An inhibitor layer of aniline (bound by aniline → C6H6N* + H*, opening a bond of the surface) on Si0.5Ge0.5(100) surface with each dimer's Si bearing OH and its Ge bearing H, on alternate sides of the dimer row (1.22 nm² periodic slab model) was studied in ωB97M-V//r2SCAN+rVV10 (remark: r2SCAN+rVV10 missed its lab check on layers' densities and losses; this layer may not form), where its differential adsorption reaction energy per molecule, 0 → 0.8 molecules/nm² (negative = exothermic) equals -1.08 eV.
Within RPBE//r2SCAN+rVV10, an inhibitor layer of p-toluidine (bound by toluidine → C7H8N* + ½ H2) on clean TiN (100) facet (1.78 nm² periodic slab model) (remark: r2SCAN+rVV10 missed its lab check on layers' densities and losses) is found to have a differential adsorption reaction energy per molecule, 0 → 0.6 molecules/nm² (negative = exothermic) of 0.38 eV.